r2SCAN run on Pt3Sr2GeSi4 (P-4m2, No. 115) finished: number of 3p electrons per silicon atom in filled states = 3.0, barycentre of the filled part of the Si 3p band referenced to the Fermi energy = -3.73 eV
r2SCAN run on Li4AmAs2 (R-3m) finished: reflectance at 450 nm = 33 %, reflectance at 550 nm = 28 %, reflectance at 633 nm = 23 %, reflectance at 650 nm = 23 %
r2SCAN run on In4Ir2Sc5 (Pbam, No. 55) finished: number of 5p electrons per indium atom in filled states = 2.5, barycentre of the filled part of the In 5p band referenced to the Fermi energy = -2.62 eV
r2SCAN run on Ir2ZrMg (P4/mmm, No. 123) finished: reflectance at 450 nm = 44 %, reflectance at 550 nm = 55 %, reflectance at 633 nm = 61 %, reflectance at 650 nm = 61 %
r2SCAN run on AuCu6Ge2 (P-62m, No. 189) finished: interband contribution to ε2 at 0.5 eV = 131, interband contribution to ε2 at 0.75 eV = 97, interband contribution to ε2 at 1 eV = 59, interband contribution to ε2 at 1.25 eV = 30, interband contribution to ε2 at 1.5 eV = 20, interband contribution to ε2 at 2 eV = 13
r2SCAN+U run on UTl2RbCl6 (R3, No. 146) finished: net magnetization = 0.096 T
r2SCAN run on Ir2SnSb (Pmc21) finished: number of 5s electrons per antimony atom in filled states = 1.6, barycentre of the filled part of the Sb 5s band referenced to the Fermi energy = -10.37 eV, number of 5p electrons per antimony atom in filled states = 3.1, barycentre of the filled part of the Sb 5p band referenced to the Fermi energy = -4.51 eV
r2SCAN run on GaRu4Ta3 (P4/mmm, No. 123) finished: DOS at the Fermi level = 0.76 per eV per atom
r2SCAN+U+rVV10 run on VRhRbCl6 (P312, No. 149) finished: average volume per atom = 27 Å³/atom
r2SCAN run on Pt5V3 (P4/mmm, No. 123) finished: Fermi-level DOS including spin-orbit effects = 0.70 per eV per atom, E_coh (SOC) = 5.53 eV atom⁻¹
r2SCAN run on In4PtIrBa2 (Amm2, No. 38) finished: C11 = 94.6 GPa, C12 = 61.4 GPa, C13 = 29.7 GPa, C22 = 105 GPa, C23 = 34.9 GPa, C33 = 52.6 GPa
HSE06 run on VBaRbSe4 (P21/m, No. 11) finished: theoretical bandgap energy = 1.9 eV
r2SCAN+rVV10 run on InTl3Br6 (P42/m, No. 84) finished: average Bader volume of Tl = 30.5 Å3, average Bader volume of In = 15.0 Å3, average Bader volume of Br = 34.3 Å3
r2SCAN+U+rVV10 run on CdCu2Cs3Cl9 (C2/m, No. 12) finished: theoretical minimum direct energy gap = 0.91 eV
r2SCAN+rVV10 run on ZnRuN5H13O2Cl4 (Cmc21, No. 36) finished: ⟨q_Bader⟩(Zn) = 1.15 e, ⟨q_Bader⟩(Ru) = 1.60 e, ⟨q_Bader⟩(O) = -0.77 e, ⟨q_Bader⟩(N) = -0.88 e, ⟨q_Bader⟩(H) = 0.46 e, ⟨q_Bader⟩(Cl) = -0.69 e
r2SCAN run on Na4CuTeO6 (C2/c) finished: on-site magnetic moment m_Cu = 0.64 Bohr magnetons
r2SCAN run on TlHg (Pm-3m, No. 221) finished: color coordinate L* = 79, a* value = 23, CIE 1976 b* coordinate = 16, CIELAB chroma C* = 28
r2SCAN run on Ru5CrSc6 (Cmmm, No. 65) finished: bulk modulus B = 135 GPa
HSE06 run on Ag8OF6 (R-3, No. 148) finished: theoretical minimum direct energy gap = 0.85 eV, theoretical electronic band gap Eg with SOC included = 0.70 eV, theoretical direct gap Eg,dir with spin-orbit coupling included = 0.78 eV
r2SCAN run on Ru2La2Ge2B (C2/m, No. 12) finished: σ_abs/V for a small spherical nanoparticle in water at λ = 400–700 nm = 13 μm²/μm³, σ_abs/V for a small spherical nanoparticle in water at λ = 700–1350 nm = 5.8 μm²/μm³
r2SCAN run on Ca2Pd3AuSn4 (P-4m2) finished: number of 4d electrons per palladium atom in filled states = 9.4, barycentre of the filled part of the Pd 4d band referenced to the Fermi energy = -3.37 eV, number of 5d electrons per gold atom in filled states = 9.6, barycentre of the filled part of the Au 5d band referenced to the Fermi energy = -5.14 eV, number of 5s electrons per tin atom in filled states = 1.5, barycentre of the filled part of the Sn 5s band referenced to the Fermi energy = -7.63 eV
r2SCAN run on AgCuPd4 (P4/mmm, No. 123) (remark: metallic, and in good metals electrons carry most of the heat) finished: ratio of bulk modulus to shear modulus = 3.21, longitudinal sound velocity = 4.56 km s⁻¹, transverse acoustic velocity = 2.14 km s⁻¹, mean sound velocity vm = 2.41 km s⁻¹, ΘD = 292 K, minimum phonon thermal conductivity = 0.82 W/m·K
r2SCAN run on CuPtPd2 (Cmcm, No. 63) finished: on-site magnetic moment m_Pd = 0.18 Bohr magnetons, on-site magnetic moment m_Pt = 0.26 Bohr magnetons, on-site magnetic moment m_Cu = 0.04 Bohr magnetons
r2SCAN run on ordered Na0.25Li0.75NO3 (R32, No. 155) finished: me* in the ab plane = 2.8 m0, electron effective mass along [001] = 8.3 m0